| compound | space group | system | measured | method | remark | result |
|---|---|---|---|---|---|---|
| GaN (wurtzite), B content 16.7% of cation sites | - | (0001) film, in-plane biaxial strain +3%, a single quasi-random Ga40B8N48 configuration | - | DFT-r2SCAN | not checked against measurements | kt^2 2.7 % |
| Ni2Si | Pnma | antisite mixing between the sublattices, degree of long-range order η = 0.91, 1 for perfect order, 0 for a random alloy | - | r2SCAN on PBEsol geometries | - | approximate Si share of the projected DOS at the Fermi level 7 %; approximate Ni share of the projected DOS at the Fermi level 93 % |
| gas-phase dissociative electron attachment e⁻ + IrCp(CO)(PH3) → IrCp(CO)⁻ + PH3 | - | - | - | B2GP-PLYP-D3(BJ)//ωB97X-D3(BJ) | not checked against measurements | thermodynamic energy threshold E_thr at 0 K 1.02 eV |
| self-trapped holes (a peroxide at charge +2) in amorphous In-Ga-Zn oxide (In:Ga:Zn = 3:1:2) | - | on atoms within a few Å of an O site at the top of the valence band, originally bonded to Ga at 1.97 Å, Zn at 1.97 Å, Zn at 2.01 Å, Zn at 2.03 Å | - | DD-PBE0 | a learned potential made the glass; not checked against measurements, and a related check on crystals missed; a single hole may be bound too weakly; one site in one model | (2+/+) CTL below the CBM 1.38 eV; (+/0) CTL below the CBM 2.01 eV; (2+/+) CTL above the VBM 1.62 eV; (+/0) CTL above the VBM 0.99 eV |
| gas-phase ion-pair formation e⁻ + SiMe2F2 → SiMeF2⁺ + CH3⁻ + e⁻ | - | - | - | CCSD(T)//ωB97X-D3(BJ) | not checked against measurements | thermodynamic energy threshold E_thr at 0 K 11.79 eV |
| the reaction N(CH3)2* + N2H4* → HN(CH3)2* + NH2NH* on Mo(321) | - | - | - | harmonic transition-state theory on RPBE//rev-vdW-DF2 | a much lower path may exist | log10 of the forward rate constant in s⁻¹ at 200 °C, per site at unit coverages -1.1; log10 of the forward rate constant in s⁻¹ at 300 °C, per site at unit coverages 1.3; log10 of the forward rate constant in s⁻¹ at 400 °C, per site at unit coverages 2.9; 300 °C reverse rate constant per site at unit coverages, log10(k/s⁻¹) 2.1 |
| Al9Rh2 | P2_1/c | r²SCAN geometry, a < b < c setting | - | PBEsol + Boltzmann transport with a constant relaxation time | the same calculation in r2SCAN missed its lab check on Hall coefficients for a constant mean free path | low-field ordinary Hall constant at 295 K, averaged over field directions (positive if hole-like) 3.04 ×10⁻¹⁰ m³/C |
| neutral Mg atom interacting with a neutral La atom in vacuum | - | putative electronic ground state | - | scalar-relativistic r2SCAN | - | energy of the second-lowest electron configuration found relative to the lowest at r = 0.25 Å 0.09 eV; energy of the second-lowest electron configuration found relative to the lowest at r = 0.3 Å 0.31 eV; energy of the second-lowest electron configuration found relative to the lowest at r = 0.35 Å 0.41 eV; energy of the second-lowest electron configuration found relative to the lowest at r = 0.45 Å 0.51 eV; energy of the second-lowest electron configuration found relative to the lowest at r = 0.5 Å 0.50 eV; energy of the second-lowest electron configuration found relative to the lowest at r = 0.6 Å 0.20 eV |
| amorphous InGaZnO_x (In/Ga/Zn molar ratio 1/2/1) | - | Ga atom (bonded to 4 O at 1.80 to 1.93 Å) (the higher in coupling of 2 such), quenched structure 3, no defects | - | LAK on r2SCAN geometries | such values missed their lab check; a learned potential made the glass | ⁷¹Ga quadrupole coupling C_Q (eQV_zz/h) 16.9 MHz |
| rutile O2Sn | P4_2/mnm | defect pair of a tin vacancy and a hydrogen interstitial defect (V(Sn)–H(i)), charge -3, C1 but nearly Cs symmetry, local vibrational mode: the 2nd highest of 3 found about its light atoms, a bend or wag of H across its bond to O | - | RPBE at r2SCAN's lattice | further local modes may be missing | harmonic wavenumber 1060 cm⁻¹ |
| low-density non-crystalline SiO2 | - | one H2O molecule, static, min.-energy site, 1 cell, d(center–nearest atom) = 2.69 Å in pristine glass, min. contact d(H···O) = 2.11 Å | - | r2SCAN+rVV10 | the glass is a bond-switching model | guest harm. vib. freq. (highest, glass fixed) 3830 cm⁻¹; 2nd highest harmonic frequency of the guest (host atoms fixed) 3740 cm⁻¹; harmonic vibrational frequency of the guest's 3rd highest mode with the glass atoms frozen 1600 cm⁻¹; ω_harm of the guest (4th highest mode, fixed host) 450 cm⁻¹; ω_harm of the guest (5th highest mode, fixed host) 410 cm⁻¹; ω_harm of the guest (6th highest mode, fixed host) 200 cm⁻¹ |
| MgO | Fm-3m | under [110] uniaxial tensile stress | - | DFT-r2SCAN | - | volume change at 1% tensile strain 0.7 %; volume change at 2.5% tensile strain 1.6 %; volume change at 5% tensile strain 3.4 %; volume change at 7.5% tensile strain 5.1 %; volume change at 10% tensile strain 7.0 %; volume change at 12.5% tensile strain 8.9 % |
| Si2Ti | Fddd | germanium atoms randomly occupying silicon lattice sites, 11.9 defects per 100 lattice sites, i.e. 18% of the Si sublattice | - | DFT-PBEsol | - | RMS atomic displacement from lattice sites 0.04 Å; largest principal strain against the perfect crystal at equal volume (in any cell, uncertain by up to 2 points) 0.3 % |
| InGaZnO4 (amorphous) | - | O atom (bonded to 1 In, 2 Ga and 1 Zn at 1.96 to 2.29 Å), quenched structure 4, no defects | - | LAK on r2SCAN geometries | such values missed their lab check; a learned potential made the glass; the sign means little, as η is near 1 | ¹⁷O quadrupole coupling constant (C_Q) -1.99 MHz |
| gaseous W(NH2O)(OH)Cl2 | - | - | - | ωB97M-V//ωB97X-D3(BJ) | the singlet is spin-contaminated, so the true gap may be twice this; strong spin-orbit coupling is left out | ΔE(triplet → singlet) 31.7 kJ mol⁻¹ |
| β-Si3N4(0001) (NH2: 6.0 nm⁻², NH: 6.0 nm⁻²) | - | loss peak (mostly the wag of NH2 bonded to two Si) in the infrared difference spectrum (after less before, reacting groups only, field normal to the surface, 20 cm-1 line width) of the step N-MoF5* + NH3 → N-MoF4(NH2)* + HF (earlier: MoF6 binds at N-H and loses F as HF; one surface proton had also moved), simulation cell of 1.5 nm² | - | r2SCAN+rVV10 | not checked against measurements; the product may have lower forms | integrated IR intensity of a single line as high as the loss peak, per cell 15 km/mol |
| aqueous hydrolysis of [GeF4-F]⁻ at its Ge–F bond with the help of HF | - | with 3 extra explicit water molecules and 1 M etchant, via an associative route | - | ωB97M-V/SMD//B3LYP-D4 | this method missed its lab check | gas-phase electronic energy term in the Gibbs free energy barrier ΔG‡ at 25 °C -20.7 kJ mol⁻¹; implicit solvation contribution to the free energy barrier at 25 °C 93.2 kJ mol⁻¹; ZPE part of the Gibbs barrier (25 °C) -8.9 kJ mol⁻¹; thermal enthalpy contribution to ΔG‡ at 25 °C -2.5 kJ mol⁻¹; entropy term (-TΔS) of the free energy barrier at 25 °C 3.3 kJ mol⁻¹ |
| AlSb | F-43m | chlorine interstitial defect (Cl(i)) | - | DD-RSH-CAM | - | nearest-neighbour Cl–Al distance, charge state +1 2.19 Å |
| disordered RuO2/Ru(0001) with 3.8 OH nm⁻², a stand-in for ruthenium's native oxide | - | reaction pyridine → C5H5N* (in which its C bonds to the surface's O), supercell area of 1.57 nm² | - | r2SCAN+rVV10 | this method missed its lab check on barriers; a higher saddle may lie on the way; one patch of a glass that a learned potential made | ΔETS (vs. separated reactants) 0.51 eV |
| Ti(0001) surface | P6_3/mmc | non-reconstructed | Ti (Im-3m): mean surface energy 1.7 J/m² (high temperature, near melting point) | DFT-PBEsol | not checked against measurements | surface formation energy 2.17 J m⁻² |
| Ni | Fm-3m | Cd solute atom at the (100) surface, Cd adsorbed on the terrace of unreconstructed stepped (9 -1 1), with 11.0 Å terraces and step edges parallel to [011], one adatom every 7.3 Å along the step direction | - | r2SCAN+rVV10 on rescaled PBEsol geometries | - | magnetic moment on the Cd atom 0.0 Bohr magnetons |
| wurtzite GaN | P6_3mc | beryllium interstitial defect (Be(i)), lowest-energy structure taken separately for each charge | - | DD-r2SCAN | not checked against measurements | algebraically smallest eigenvalue of Pij, the elastic dipole tensor, in the +2 charge state with EF at the valence-band edge (positive if the crystal expands) 8.9 eV; elastic dipole tensor, middle principal component, q = +2, EF at VBM, positive if the defect expands the lattice 8.9 eV; P_max(q = +2, EF = E_VBM), largest eigenvalue of the elastic dipole tensor (positive = expansion) 9.2 eV |
| 3-layer stack of WSi2N4 in AbBcBbA BcCaCcB AbBcBbA stacking | - | stacking order: bottom → top, anions: uppercase | - | r2SCAN+rVV10 | - | unit-cell parameter frozen at the single-layer value 2.895 Å |
| Ru (0001), bare | - | tricarbonyl(trimethylenemethane)ruthenium adsorbed on a full inhibitor layer of (dimethylamino)trimethylsilane (bound by SiMe3(NMe2) → SiC5H14N* + ½ H2; 1.9 per nm²), supercell area of 1.57 nm² | - | r2SCAN+rVV10 | not checked against measurements; it binds more strongly between the inhibitors | molecular adsorption energy (negative if bound) -0.13 eV |